DFT results

compound  symmetry  system  functional  remark  result
Mo (molybdenum)  No. 229  randomly distributed substitutional Cr on Mo sites, concentration of 25.0 per 100 lattice sites, magnetic moments initialized parallel, no lattice vibrations, isotropic average, spin-up and spin-down channels conducting in parallel  r2SCAN + Kubo-Greenwood on PBEsol geometries  over 15% unsure, as the sampled cells differ; spin mixing could raise it; functionals differ widely on it; from only two cells; some moments ended antiparallel, which may not be the lowest order; this functional tends to overestimate metals' moments  ρ_res 6.3 μΩ cm; residual resistivity per unit defect concentration 0.25 μΩ cm per % of sites
NiSi  Pnma  randomly placed Cl atoms on Si sites, 12.0 per 100 lattice sites, or 24% of the Si sites, atoms at rest, averaged over directions  r2SCAN + Kubo-Greenwood on PBEsol geometries  a cell changed shape, which a film might not allow  ρ_res 208 μΩ cm; residual resistivity per unit defect concentration 17 μΩ cm per % of sites
NiAl (nickel monoaluminide)  No. 221  randomly distributed substitutional W on Al sites, mean over directions with stationary atoms, defect-to-lattice-site ratio 6.1:100, or 12% of the aluminum positions  r2SCAN + Kubo-Greenwood on PBEsol geometries  -  ρ_res 83.6 μΩ cm; residual resistivity per unit defect concentration 14 μΩ cm per % of sites
W (wolfram)  No. 229  randomly distributed substitutional Hf on W sites, mean over directions with stationary atoms, 12.0 defects for every 100 sites of the host lattice  PBEsol + Kubo-Greenwood  spin-orbit coupling, which is left out, would probably raise it  ρ_res 16.4 μΩ cm; residual resistivity per unit defect concentration 1.4 μΩ cm per % of sites
Al3Sc (scandium trialuminide)  No. 221  randomly distributed substitutional Ar on Sc sites, mean over directions with stationary atoms, defect-to-lattice-site ratio 2.9:100, or 12% of the scandium positions  LDA + Kubo-Greenwood on PBEsol geometries  -  ρ_res 26.2 μΩ cm; residual resistivity per unit defect concentration 9.1 μΩ cm per % of sites
CoSi2 (cobalt disilicide)  No. 225  randomly distributed substitutional Pd on Co sites, mean over directions with stationary atoms, defect-to-lattice-site ratio 2.9:100, or 9% of the cobalt positions  PBEsol + Kubo-Greenwood  the extrapolation to zero broadening is over 20% unsure  ρ_res 6.6 μΩ cm; residual resistivity per unit defect concentration 2.3 μΩ cm per % of sites
Ni2Al3  No. 164  O atoms dispersed at random in the lattice interstices, 6.0 per 100 lattice sites, begun near sites of Ni, with those atoms pushed between the sites instead, atoms at rest, averaged over directions  LDA + Kubo-Greenwood on PBEsol geometries  not checked against measurements; not fully relaxed  ρ_res 104 μΩ cm; residual resistivity per unit defect concentration 17 μΩ cm per % of sites
amorphous Ni54Al36C10  -  melt-quenched, atoms at rest  r2SCAN + Kubo-Greenwood on PBEsol geometries  this method missed its lab check on glasses; some light atoms bonded to each other; not fully relaxed; a learned potential made the glass  electrical resistivity in the T → 0 limit 155 μΩ cm
Co2Si (dicobalt silicide)  No. 62  random vacancies on the Si sublattice, 6.2 per 100 lattice sites, i.e. 19% of the Si sublattice, ferromagnetic initialization, static lattice, directionally averaged, two-current model  r2SCAN + Kubo-Greenwood on PBEsol geometries  may be somewhat high, as the method gives the perfect crystal a resistivity too; spin mixing could raise it; unreliable and perhaps mostly an artifact, as the method gives even the perfect crystal a sizable resistivity; the host has few or slow carriers, so it may be off severalfold; any ferromagnetism of this host is weak, and may not be real; not fully relaxed; this functional tends to overestimate metals' moments  ρ_res 106 μΩ cm; residual resistivity per unit defect concentration 17 μΩ cm per % of sites
Rh (metallic rhodium)  No. 225  randomly distributed substitutional Re on Rh sites, mean over directions with stationary atoms, 12.0 defects for every 100 sites of the host lattice  r2SCAN + Kubo-Greenwood on PBEsol geometries  -  ρ_res 20.4 μΩ cm; residual resistivity per unit defect concentration 1.7 μΩ cm per % of sites
Ru48Al12N40 in the amorphous state  -  liquid-quenched, without atomic vibrations  PBEsol + Kubo-Greenwood  the same calculation in r2SCAN missed its lab check on glasses; some light atoms bonded to each other; not fully relaxed; a learned potential made the glass  electrical resistivity in the T → 0 limit 222 μΩ cm
CuAl2  I4/mcm  randomly placed Sn atoms on Al sites, 11.9 per 100 lattice sites, or 18% of the Al sites, atoms at rest, averaged over directions  r2SCAN + Kubo-Greenwood on PBEsol geometries  -  ρ_res 6.2 μΩ cm; residual resistivity per unit defect concentration 0.52 μΩ cm per % of sites
Cu (copper)  No. 225  randomly distributed substitutional Ti on Cu sites, mean over directions with stationary atoms, 5.8 defects for every 100 sites of the host lattice  LDA + Kubo-Greenwood on PBEsol geometries  -  ρ_res 66.5 μΩ cm; residual resistivity per unit defect concentration 12 μΩ cm per % of sites
TiSi2 (titanium disilicide)  No. 70  randomly distributed substitutional Al on Si sites, mean over directions with stationary atoms, defect-to-lattice-site ratio 11.9:100, or 18% of the silicon positions  PBEsol + Kubo-Greenwood  -  ρ_res 29.5 μΩ cm; residual resistivity per unit defect concentration 2.5 μΩ cm per % of sites
Mo3Si (trimolybdenum silicide)  No. 223  N atoms dispersed at random in the lattice interstices, mean over directions with stationary atoms, 6.2 defects for every 100 sites of the host lattice  r2SCAN + Kubo-Greenwood on PBEsol geometries  not checked against measurements  ρ_res 71.0 μΩ cm; residual resistivity per unit defect concentration 11 μΩ cm per % of sites
Ir (iridium)  No. 225  randomly distributed substitutional Ar on Ir sites, mean over directions with stationary atoms, 5.8 defects for every 100 sites of the host lattice  PBEsol + Kubo-Greenwood  -  ρ_res 29.3 μΩ cm; residual resistivity per unit defect concentration 5.1 μΩ cm per % of sites
OsAl  No. 221  randomly distributed substitutional Os on Al sites, 6.1 per 100 lattice sites, i.e. 12% of the Al sublattice, ferromagnetic initialization, static lattice, directionally averaged, two-current model  r2SCAN + Kubo-Greenwood on PBEsol geometries  spin mixing could raise it; spin-orbit coupling, which is left out, would probably raise it; some moments ended antiparallel, which may not be the lowest order; this functional tends to overestimate metals' moments; relaxed without spin  ρ_res 47.7 μΩ cm; residual resistivity per unit defect concentration 7.8 μΩ cm per % of sites
VSi2 (vanadium disilicide)  No. 180  random vacancies on the Si sublattice, 5.8 per 100 lattice sites, i.e. 9% of the Si sublattice, ferromagnetic initialization, static lattice, directionally averaged, two-current model  r2SCAN + Kubo-Greenwood on PBEsol geometries  spin mixing could raise it; the host has few or slow carriers, so it may be off severalfold; some moments ended antiparallel, which may not be the lowest order; this functional tends to overestimate metals' moments  ρ_res 177 μΩ cm; residual resistivity per unit defect concentration 30 μΩ cm per % of sites
Al2La  Fd-3m  antisite disorder, long-range order parameter 0.76, where 1 is ordered and 0 random, atoms at rest, averaged over directions  LDA + Kubo-Greenwood on PBEsol geometries  not checked against measurements; from only two cells; the lattice partly rebuilt itself on relaxing  ρ_res 133 μΩ cm
Ta  Im-3m  randomly placed interstitial F atoms, 6.0 per 100 lattice sites, atoms at rest, averaged over directions  PBEsol + Kubo-Greenwood  not checked against measurements  ρ_res 34.7 μΩ cm; residual resistivity per unit defect concentration 5.8 μΩ cm per % of sites
Ni2Si  Pnma  randomly placed Ni atoms on Si sites, 6.2 per 100 lattice sites, or 19% of the Si sites, begun with parallel moments, atoms at rest, averaged over directions, two spin channels in parallel  LDA + Kubo-Greenwood on PBEsol geometries  spin mixing could raise it  ρ_res 77.9 μΩ cm; residual resistivity per unit defect concentration 12 μΩ cm per % of sites
Al3V (vanadium trialuminide)  No. 139  antisite mixing between the sublattices, D0₂₂, LRO parameter 0.00 (1 = perfect order, 0 = random), FM starting configuration, no lattice vibrations, orientation-averaged, spin channels conducting in parallel  r2SCAN + Kubo-Greenwood on PBEsol geometries  not checked against measurements; spin mixing could raise it; some moments ended antiparallel, which may not be the lowest order; a cell changed shape, which a film might not allow; this functional tends to overestimate metals' moments  ρ_res 144 μΩ cm
Ru (ruthenium metal)  No. 194  randomly distributed substitutional Rh on Ru sites, mean over directions with stationary atoms, 25.0 defects for every 100 sites of the host lattice  LDA + Kubo-Greenwood on PBEsol geometries  -  ρ_res 10.1 μΩ cm; residual resistivity per unit defect concentration 0.40 μΩ cm per % of sites
Ru48Al12C40 in the amorphous state  -  liquid-quenched, without atomic vibrations  PBEsol + Kubo-Greenwood  the same calculation in r2SCAN missed its lab check on glasses; some light atoms bonded to each other; a learned potential made the glass  electrical resistivity in the T → 0 limit 244 μΩ cm